crystal; symmetry; case; theory; result
C44H34N2O6; P-1; -; r2SCANh; calculated smallest direct gap 1.443 eV
Fe3Pd4; C2/m; -; DFT-r2SCAN; bulk modulus 175 GPa
W5Ag3; C2/m; -; EAM (force field); bulk modulus 243 GPa
InAlO3; R3c; -; rev-vdW-DF2; calculated smallest direct gap 2.513 eV
Nb5MoSn2; P-4m2; -3% biaxial strain in the (001) plane, other dimensions held; WC; density of states within about 0.2 eV of the Fermi level 0.936 states/eV per atom
Mg2ZrHfN4; P2/m; -; DFT-HSE06; calculated band gap 2.11 eV
Ti2V2CN3; Cmmm; uniaxial strain ∥ [001]: +1.2%; AM05; density of states within about 0.2 eV of the Fermi level 0.501 states/eV per atom
Al2Ti2O7; C2/c; at 6 GPa; DD-RSH-CAM; calculated smallest direct gap 7.044 eV
Hf4GaGeC2; P-6m2; -; DFT-PBEsol; "density of states within about 0.2 eV of the Fermi level 0.326 states/eV per atom; shear modulus (Hill average) 108.7 GPa; Young's modulus (Hill average) 265.3 GPa; elastic constant C11 302.2 GPa; elastic constant C12 80.44 GPa; elastic constant C13 94.25 GPa"
CaIn5O8; F-43m; -; DFT-PBEsol; volume 14.3 Å³/atom
BaSr3O3; Imm2; -; DFT-r2SCAN; calculated smallest direct gap 0.472 eV
Pt2Si3; P-3m1; -; DFT-r2SCAN; formation energy -0.29 eV/atom